Crystal & Space group & Theory & Result \\
\hline
CCsFO2 & #11 & r²SCAN & occupation n_2p per F atom 5.5; band center ε_2p − E_VBM of occupied F states -3.91 eV \\
CFN2Y & #11 & r²SCAN & occupation n_4d per Y atom 1.2; band center ε_4d − E_VBM of occupied Y states -4.26 eV; occupation n_2p per C atom 1.9; band center ε_2p − E_VBM of occupied C states -4.72 eV; occupation n_2p per N atom 3.9; band center ε_2p − E_VBM of occupied N states -3.21 eV \\